Crystal	Theory	Remark	Bond dissociation energy at 0 K [eV]
dissociation of SiH3(CF3) into SiH2(CF3) and H in the gas phase	PBE0-D3(BJ)//ωB97X-D3(BJ)	not checked against measurements	3.75